Calculations on LiLaSnP2 in Pmmm with PBEsol yield a density of states within about 0.2 eV of the Fermi energy of 0.304 states/eV per atom.

With GFN1-xTB (tight binding), we obtain for TaTi4C5 in R-3m (+3% uniaxial strain along [0001]) a mean atomic volume of 9.5 Å³/atom.

With PBEsol, we obtain for Pd3Au2CoSn2 in Pmm2 (remark: not the ground state) an enthalpy of formation of -0.21 eV atom⁻¹.

With LDA, we obtain for Pb6SeS5 in C2/m (+0.75% biaxial strain in the (010) plane) a mean atomic volume of 25.1 Å³/atom.

Calculations on Fe3RhN in Pm-3m with RPBE yield a bulk modulus K of 166 GPa.

With PBE, we obtain for ordered In0.5Ga0.5Te in I4/mcm (at 4 GPa, started as P4/ncc) a mean atomic volume of 27.5 Å³/atom.

With PET-OMAD-S (machine-learned potential), we obtain for Ta3Nb3Pb2 in R32 (+2.4% biaxial strain in the (0001) plane, other dimensions held) a strain energy Es of 20.65 meV atom⁻¹ and a mean biaxial stress (tension positive) of 6.922 GPa.

With PBE, we obtain for NbWS4 in P-6m2 (+3.38% shear strain between [1-100] and [11-20]) a density of states within about 0.2 eV of the Fermi energy of 0.419 states/eV per atom.